formula; symmetry; method; max. Γ phonon freq. (computed cell) [cm^-1]; E_mix (ref. CdSnAs₂ and CdGeAs₂, both I4̄2d) [meV atom⁻¹]
Cd₂SnGeAs₄; #82; DFT-PBEsol; 249.4; 2.949